r²SCAN+rVV10 predicts that a loss peak (mostly the antisymmetric C-H stretch of CH3 bonded to N) in the infrared difference spectrum (after less before, reacting groups only, field normal to the surface, 20 cm-1 line width) of the step NMe2* → MeN=CH2* + H* (earlier: NMe2 is adsorbed alone) on bare (110)-oriented Mo (A_cell = 1.1 nm²) (remark: such values missed their lab check in r2SCAN+rVV10; the product may have lower forms) has a harmonic frequency of 3028 cm⁻¹.
DFT-PBEsol predicts that an ordered alloy with silver at a site fraction x = 1/16 on the copper sublattice of copper (Fm-3m, No. 225) (neutral Cu15Ag cell of space group Im-3m, uniaxial tension along [110], other stress components relaxed) (remark: not checked against measurements; earlier instabilities weren't tested) has a tensile σ_ideal (first true-stress peak) of 5.05 GPa, an engineering strain at the peak of the tensile stress–strain curve of 7.5 % and a relative change in theoretical tensile strength σth vs. the pure host of -11.0 %.
r²SCAN ΔSCF gives the nearest metal to an H on metal at an O vacancy holding one H (charge -1; with two electrons trapped on metals) in amorphous In-Ga-Zn-O (In:Ga:Zn = 3:1:2) (remark: not checked against measurements; a learned potential made the glass; most sites may ionize in a larger cell; most sites are probably less stable than at charge +1) a 1σ scatter in ΔEB(Ga 2p) over 4 sites where the atom is Ga of 0.36 eV and a 1σ scatter in ΔEB(Zn 2p) over 9 sites where the atom is Zn of 0.27 eV.
PBEsol on HSE06 geometries predicts that Cl on O's site next to La on Zr's site in monoclinic ZrO2 (P21/c) (charge +1, spin 1/2, on the O site with 3 Zr at a mean 2.09 Å, about C1 symmetry, nucleus: Cl with 2 O at 2.35 to 2.68 Å, 3 Zr at 2.49 to 2.97 Å and 1 La at 2.84 Å, part of the defect, 2.35 Å from the atom with the most spin) (remark: this charge is never the stable one; the sign means little, as η is near 1) has a ³⁵Cl nuclear quadrupole coupling constant e²qQ/h of -23.3 MHz.
r²SCAN+rVV10//rev-vdW-DF2 predicts that *TiI4 + *SiI3 → *TiI3 + *SiI4 on the mixed Si/Ti-terminated Ti5Si3(0001) surface (remark: this method puts whole depositions too far uphill; run without spin, with rev-vdW-DF2's change with spin added; the program warned about an electronic state) has a reaction energy for separately adsorbed reactants and products of 1.50 eV.
DFT (LDA) predicts that Co at the Σ9 (114)[1-10] symmetric tilt grain boundary in fcc Rh (substituting for Rh, 3.26 solute atoms per nm²) has a magnetic moment at the Co solute site of 1.55 μ_B.
DFT-HSE06 predicts that a fluorine–zirconium defect pair (F_O–Zr_Hf) in hafnium oxide (Pca2_1, No. 29) (charge 0, spin 1/2, on the O site with 3 Hf at a mean 2.10 Å, about C1 symmetry, nucleus: Zr with 6 O at 2.10 to 2.38 Å and 1 F at 2.21 Å, part of the defect and with the most spin) (remark: hardly checked against measurements for such a metal; much of the isotropic part may be the PAW potential's error; the isotropic part is numerically unsure by about 3 MHz; the electron may be partly the host's own; the orbital term is left out, and may be large; the isotropic part lacks core polarization) has a ⁹¹Zr principal hyperfine coupling constant of smallest magnitude of 65.3 MHz, a ⁹¹Zr hyperfine interaction tensor eigenvalue of second-largest magnitude of 94.9 MHz and a largest-magnitude principal value of the ⁹¹Zr hyperfine tensor of 124 MHz.
PBE0-D3(BJ)//ωB97X-D3(BJ) predicts that the formation of OsO3(SiH2ClO)Cl from OsO4 and SiH2Cl2 via gas-phase addition (remark: not checked against measurements) has a ΔrH(298 K) of 57.0 kJ mol⁻¹.